Simulation summary

r2SCAN on HSE06 geometries run on 4H-CSi, V_{C}–B_{Si} center, 4H polytype, charge 0, spin 1/2, on the hexagonal site of C and the quasi-cubic site of Si, about Cs symmetry, nucleus: C with 4 Si at 1.88 Å, 1.88 Å from the atom with the most spin, mean of 2 alike (remark: in a test radical the isotropic part was over 25% off the all-electron value) finished: isotropic ¹³C hyperfine coupling constant = 15.5 MHz, b(¹³C) (where A∥ = a + 2b) = 3.42 MHz
DD-PBE0 on HSE06 geometries run on diamond (C), V_{C}–As_{C} center, charge 0, spin 1/2, about C2h symmetry, nucleus: C with 3 C at 1.51 to 1.54 Å and 1 As at 2.01 Å, with the most spin, mean of 4 alike finished: isotropic ¹³C hyperfine coupling constant = 54.4 MHz, b(¹³C) (where A∥ = a + 2b) = 18.8 MHz, Voronoi spin population of the atom = 0.160 electrons
PBEsol on HSE06 geometries run on rock-salt MgO, C_{O} center, charge +3, spin 1/2, about Cs symmetry, nucleus: C with 2 O at 1.43 Å and 4 Mg at 1.97 to 2.40 Å, part of the defect and with the most spin (remark: this charge is never the stable one) finished: isotropic ¹³C hyperfine coupling constant = 75.5 MHz, b(¹³C) (where A∥ = a + 2b) = 69.0 MHz, Voronoi spin population of the atom = 0.573 electrons
PBEsol on HSE06 geometries run on monoclinic ZrO2 in P21/c, C on O's site, charge +3, spin 1/2, on the O site with 3 Zr at a mean 2.09 Å, about C1 symmetry, nucleus: C with 2 O at 1.38 to 1.39 Å and 3 Zr at 2.33 to 2.64 Å, part of the defect and with the most spin finished: isotropic ¹³C hyperfine coupling constant = 69.4 MHz, b(¹³C) (where A∥ = a + 2b) = 48.2 MHz, Voronoi spin population of the atom = 0.456 electrons
DD-PBE0 on HSE06 geometries run on sapphire (Al2O3), O_{i}–C_{Al} center, charge 0, spin 1/2, about C1 symmetry, nucleus: C with 3 O at 1.20 to 1.35 Å, part of the defect, 2.43 Å from the atom with the most spin (remark: this charge is never the stable one) finished: isotropic ¹³C hyperfine coupling constant = -4.46 MHz, b(¹³C) (where A∥ = a + 2b) = 6.23 MHz, Voronoi spin population of the atom = 0.049 electrons
hybrid DFT (HSE06) run on diamond cubic Si, C_{i}–B_{Si} center, charge 0, spin 1/2, about C2v symmetry, nucleus: C with 1 B at 1.47 Å and 2 Si at 1.87 Å, part of the defect and with the most spin finished: isotropic ¹³C hyperfine coupling constant = 58.6 MHz, b(¹³C) (where A∥ = a + 2b) = 50.2 MHz, Voronoi spin population of the atom = 0.560 electrons, s-orbital spin population in the atom's PAW sphere = 0.018 electrons, p-orbital spin population in the atom's PAW sphere = 0.282 electrons
DD-PBE0 on HSE06 geometries run on quartz (O2Si) in P3221, No. 154, Mg_{Si}–C_{Si} center, charge -1, spin 1/2, about C1 symmetry, nucleus: C with 3 O at 1.21 to 1.32 Å, part of the defect, 2.55 Å from the atom with the most spin finished: isotropic ¹³C hyperfine coupling constant = -0.18 MHz, b(¹³C) (where A∥ = a + 2b) = 0.94 MHz, Voronoi spin population of the atom = -0.002 electrons